TASK predicts that Hf2N2O in I4/mmm has a calculated min. direct gap of 3.255 eV.
HSE06 predicts that orthorhombic RuGe2 in Pnnm (in the PtGe2 lattice) has a calculated min. direct gap of 0.888 eV.
GGA-PBEsol gives tetragonal InAl2PAs2 in I-4m2 (uniaxially strained by -2% along [110]) a calculated min. direct gap of 1.116 eV.
HLE17 predicts that cubic Ca6GeO8 in Fm-3m has a calculated min. direct gap of 3.911 eV.
HSE06 gives cubic Pb2AlNbO6 in Fm-3m (under +2.4% shear between [001] and [110]) a calculated min. direct gap of 3.654 eV.
HSE06 predicts that rhombohedral In3Al2P3Sb2 in R3m (under +1.5% shear between [11-20] and [0001]) has a calculated min. direct gap of 0.232 eV, an energy relative to the unstrained structure of 0.559 meV/atom and a shearing stress (τ) of 0.442 GPa.
r²SCAN gives monoclinic Cd3ZnSe3Te in Cm (uniaxially strained by +1.5% along [100]) a calculated min. direct gap of 0.862 eV.
B1WC predicts that monoclinic B2BrI5 in Pm has a calculated min. direct gap of 4.074 eV.
r²SCAN+D3(BJ) gives orthorhombic Ca2Mg2AsS2Cl in Imm2 a calculated min. direct gap of 2.214 eV.
r²SCAN predicts that monoclinic In3Ga3Sb2P4 in Cm (biaxial ε_∥ = +1.6%, (001) plane) has a calculated min. direct gap of 0.366 eV.
r²SCANh gives rhombohedral Sn2Ge3SiN8 in R3m (+1.5% [0001] uniaxial strain, lateral dimensions fixed) a calculated min. direct gap of 2.494 eV.
HSE06 gives tetragonal BSi2P in I-42d (under 2 GPa) a calculated min. direct gap of 0.905 eV.